r2SCAN run on amorphous InGaZnO4 (cooled at 270 K/ps), In atom (neighbours O at 2.10, 2.14, 2.19 and 2.40 Å; nearest metal Ga at 2.94 Å; 3.43 Å from the defect) with the most spin in its sphere at an O vacancy holding one H (charge 0; as H on metal; the missing O was bonded to 2 In and 1 Zn; nearest metals In at 2.0 Å, Zn at 2.1 Å, In at 2.6 Å, Ga at 3.2 Å and Ga at 3.3 Å) (remark: a learned potential made the glass; it may ionize in a larger cell; this form is never the stable one in HSE06) finished: net s spin on the atom (in its PAW sphere) = 0.193 electrons, net p spin on the atom (in its PAW sphere) = 0.067 electrons, net d spin on the atom (in its PAW sphere) = 0.002 electrons